gas-phase dissociative electron attachment e⁻ + iPrCpH → C5H5⁻ (SMILES [C]1=CC=CC1) + iPr, parent molecule: 1-isopropylcyclopentadiene | CCSD(T)//ωB97X-D3(BJ) (remark: not checked against measurements) | 0 K thermochemical threshold energy: 3.24 eV
gas-phase dissociative ionization e⁻ + YH(vinyl)2 → YH(vinyl)⁺ + C2H3 + 2 e⁻ | r2SCAN-D4//ωB97X-D3(BJ) (remark: not checked against measurements) | 0 K thermochemical threshold energy: 9.00 eV